DFT results

TiN on a 2.3 nm/0.5 nm HfO2/SiO2 gate dielectric (3 N in the O plane) | VASP (PBE) | threshold voltage: -0.000797 V | log10 of the gate leakage: -3.59 A/cm² | effective work function: 4.20 eV
TaC/HfO2 (1.2 nm)/SiO2 (0.4 nm) with 1 Ta in the cap plane and 3 C in the oxygen plane | Our DFT code (LDA) | threshold voltage: 0.143 V | channel charge: 13.5 10¹²/cm² | effective work function: 4.33 eV | work of separation: 9.10 J/m²
HfN/2.4 nm HfO2/0.5 nm SiO2 (cap plane: 1 Al, O plane: 2 C + 1 N) | VASP (PBE) | threshold voltage: 0.328 V | log10 of the gate leakage: -5.60 A/cm² | channel charge: 5.96 10¹²/cm² | effective work function: 4.53 eV
TiC/HfO2 (1.8 nm)/SiO2 (0.7 nm) gate stack with 3 vacancies in the oxygen plane, 4 vacancies in the contact plane and 3 N plus 1 O in the second plane | Our DFT code (r2SCAN) | threshold voltage: -0.382 V | log10 of the gate leakage: -1.03 A/cm² | channel charge: 17.8 10¹²/cm² | effective work function: 3.82 eV